DFT results

[r²SCAN] cubic yttrium sesquioxide, O–Si defect pair (O(i)–Si(Y)), most stable geometry for each charge state (remark: the pair may not be bound; not checked against measurements): min eig(Pij), elastic dipole tensor, q = -3, EF − E_VBM = 0 (positive for expansion) = 3.1 eV, median eigenvalue of Pij for q = -3 and EF = Ev (positive = lattice expansion) = 7.0 eV, largest principal elastic dipole component, q = -3, Fermi level referenced to and set at the VBM (positive sign for lattice dilation) = 17.8 eV